First-principles data

SrAl2ZrO6 (space group P4/mmm) by revTPSS -> hole effective mass (harmonic mean over directions) 0.766 m0
CdBe3S3Se (space group P3m1) by DFT (PBEsol) -> elastic stiffness coefficient c13 42.77 GPa, elastic stiffness coefficient c33 190.5 GPa, elastic stiffness coefficient c44 32.33 GPa, νH 0.280, polycrystalline longitudinal sound velocity 5.900 km/s, aggregate shear-wave velocity VS 3.264 km/s
RuCo3GeSi3 (space group R3), at 7.5 GPa by MACE-MPA-0 (machine-learned potential) -> average volume per atom 11.4 Å³/atom
WMoTe4, sheet, -1.2% biaxial strain in its plane by HSE03 -> conduction band minimum below the vacuum level 3.46 eV